Computed values

With HSE06 with independent particles, we obtain for monoclinic In<sub>6</sub>S<sub>7</sub> (P2<sub>1</sub>/m, No. 11) (wavelength: 2000) an absorption coefficient at 2000 nm on HSE06's bands of 0 per μm and an electronic permittivity by independent particles on HSE06's bands of 8.09.